Simulation summary

YHS2 (space group Pmn2_1, orthorhombic); HSE06+D3; density 2.922 g/cm³; mean distance to the nearest neighbour 2.018 Å; lattice constant a 4.033 Å; lattice constant b 8.114 Å; lattice constant c 5.349 Å; mean distance from S to its nearest neighbour 2.018 Å
H4GeNCl3 (space group R3), at 2 GPa; vdW-DF2; lowest optical phonon at the zone centre (negative if imaginary) 60.61 cm⁻¹
CuAu-ordered GaAlAs2 (space group P-4m2), -1.5% biaxial strain in the (100) plane; optPBE-vdW; energy relative to the unstrained cell 4.804 meV/atom; mean in-plane stress, positive in tension -2.126 GPa
Li2KF3 (space group Immm, orthorhombic), biaxial ε∥ = +1.6%, (010) plane; LDA; volume 11.0 Å³ per atom
monoclinic Cu2GeS3, -0.8% uniaxial strain parallel to [001]; r2SCAN; longest distance from Cu to its first shell of neighbours 2.303 Å; mean transverse strain 0.235 %
CdPd2Pt (space group P4/mmm, tetragonal); PET-MAD-S 1.6 (machine-learned potential); bulk modulus 156 GPa
GeSi3 (space group P-3m1); PBEsol; elastic constant C33 200.7 GPa; elastic constant C44 46.13 GPa; Poisson's ratio (Hill average) 0.226; Vickers hardness (empirical estimate) 8.866 GPa; longitudinal speed of sound in a polycrystal 7.247 km/s; transverse speed of sound in a polycrystal 4.311 km/s
Au2InSb (space group Pm, monoclinic); r2SCAN; density of states within about 0.2 eV of the Fermi level 0.388 states/eV per atom; mean Fermi velocity 9.620 10⁵ m/s
NbW3C4 (space group P-6m2, hexagonal); WC (remark: doubtful: it includes the strain energy of another functional's geometry); formation energy -0.24 eV per atom
HfSn3O8 (space group I-42m); PBEsol (remark: doubtful: the cell and its end members may not have kept one structure); energy of mixing from HfO2 and SnO2 in the P42/nmc structure -9.846 meV/atom
LaIrH6 (space group R-3m); MACE-MPA-0 (machine-learned potential); volume 9.5 Å³ per atom
alpha-quartz SiO2 (space group P3_221, trigonal), +1.5% uniaxial deformation along [0001], cell otherwise fixed; LDA; energy relative to the unstrained cell 0.538 meV/atom; uniaxial stress, positive in tension 1.485 GPa